DFT results

Task: estimate the HSEsol result for beta-SnS (ε_[010] = -0.8%, uniaxial).
Answer: energy at which optical absorption first reaches 10 per micrometre 1.532 eV, reflectivity R(λ = 589 nm) 48.02 %, refractive index at 589 nm 5.053, absorption index k at 589 nm 1.498, refractive index at 193 nm 1.365 and absorption index k at 193 nm 2.192
Experiment gives unstrained SnS (orthorhombic) a refractive index of 3.6 (single crystal, infrared, extrapolated to zero wavelength, excluding lattice and free-carrier parts, infrared reflection).

Q: What does HSE06 give for Pb2NiWO6 (C2/m, #12)?
A: The computed electronic band gap is 3.3 eV.

Q: What does PET-OMat-S (machine-learned potential) give for NaCuBrI (P3m1, #156)?
A: The volume per atom is 32 Å^3/atom.

Q: What does HSE06 give for UPdSb2 (P4/nmm, #129) (+2% (001) biaxial strain)?
A: The computed electronic band gap is 0.0 eV.

Q: What does HSE06+D3(BJ) give for C7H4Cl2Se (P21/m) (remark: doubtful)?
A: The m_h* (harmonic average over directions) is 5.764 mₑ.

Task: estimate the HSE06 result for CsRbAgP (P21/m, #11).
Answer: theoretical density 4.387 g/cm^3, mean nearest-neighbour distance 3.019 Å, unit cell dimension a 6.585 Å, b-axis lattice constant 6.302 Å, unit cell dimension c 6.802 Å and angle β between the conventional lattice vectors a and c 106.6 degrees

Q: What does rev-vdW-DF2 give for L12 YPt3 (Pm-3m)?
A: The DOS near E_F (about ±0.2 eV) is 0.757 states/eV per atom.

Q: What does LDA give for RbKCdO2 (I4mm) (+3% biaxial strain in the (001) plane, other dimensions held)?
A: The m_h* (harmonic average over directions) is 2.342 mₑ.

Task: estimate the PBEsol+DMFT result for Ta2W3Co4 (P-3m1, #164) (fixed Ta2W3Mo4 cell).
Answer: computed electronic band gap 0.0 eV

Q: What does r²SCAN+D3(BJ) give for W2ZrS5Te (P3m1)?
A: The DOS near E_F (about ±0.2 eV) is 0.228 states/eV per atom.

Q: What does r2SCAN give for Fe8Si (I4/mmm, #139) (FM ordering) (remark: doubtful: it relaxed to a cell whose proportions differ from the given one's by over 8%)?
A: The DOS near E_F (about ±0.4 eV) is 0.641 states/eV per atom, the spin polarization P close to the Fermi level is -45.31 % and the largest local magnetic moment (spin contribution) is 2.760 μ_B.

Q: What does HSE06 give for CdHg3Zn3Te7 (R3m, #160)?
A: The energy at which optical absorption first reaches 10 per micrometre is 2.202 eV, the reflectivity R(λ = 589 nm) is 29.51 %, the refractive index at 589 nm is 3.322, the absorption index k at 589 nm is 0.414, the refractive index at 193 nm is 1.954 and the absorption index k at 193 nm is 1.973.